First-principles data

Calculations on YGa2 intermetallic [P6/mmm] with r2SCAN yield a 1D u_rms(Y) at 0 K of 0.040 Å and a 1D u_rms(Ga) at 0 K of 0.045 Å.